First-principles data

When CdCrF6 in R-3 is calculated with r2SCAN+U, the crystal density is 4.34 g cm⁻³ and the formation energy with respect to competing phases is -41 meV atom⁻¹. We ran r2SCAN on W4FeSi2B in I4/mcm and found that its crystal density is 13.83 g cm⁻³, its cohesive energy is 6.70 eV per atom and its DOS at E_F is 0.51 per eV per atom. We ran PBE on Ti2VB6 in P6/mmm and found that its crystal density is 4.70 g cm⁻³, its formation energy with respect to competing phases is 3 meV atom⁻¹, its cohesive energy is 6.89 eV per atom and its DOS at E_F is 0.31 per eV per atom. When Mg2SnS4 (orthorhombic, Pnma) is measured, the density is 3.237 g/cm³ (single crystal, calculated from X-ray cell). When Mg2SnS4 in I-4 is calculated with r2SCAN+rVV10, the crystal density is 2.89 g cm⁻³, the formation energy with respect to competing phases is 93 meV atom⁻¹ and the cohesive energy is 3.87 eV per atom.